compound; symmetry; functional; remark; mixing energy relative to BaRuO3 and SrRuO3 in the R-3m structure [meV per atom]
Ba2SrRu3O9; R-3m; SevenNet-0 (machine-learned potential); doubtful: the cell and its end members may not have kept one structure; 4.392